Wulff shape of antipolar orthorhombic (Pbca) ZrO2, long axis a, with water at a chemical potential of -1.0 eV from a free molecule's energy at 0 K, built from the faces (001), (010), (011), (100), (201), (210), (211); r²SCAN+rVV10 (remark: not checked against measurements); area share of the (211) faces 51 %; area share of the (100) faces 14 %; area share of the (001) faces 12 %; area share of the (010) faces 12 %; area share of the (011) faces 9 %; area share of the (201) faces 3 %